bilayer of α-In2Se3-type Ga2Te3 (fourfold side up) on α-In2Se3-type Ga2Te3 (fourfold side down) in AbBcA AbCcA stacking, stacking order: bottom → top, anions: uppercase | rev-vdW-DF2 (remark: not checked against measurements; rough, as the gap is nearly or fully closed; a layer's own planes slip at some shifts, so it may keep its form only by symmetry; a layer's own planes begin to slip between the stable stackings; sensitive to the choice of valence shells) | energy of this stacking minus that of AbBcA BcAaB stacking 141.12 meV per unit cell